Q: What does GGA-PBEsol give for TaTiCrRu [P4mm, tetragonal]?
A: The bulk modulus is 229 GPa.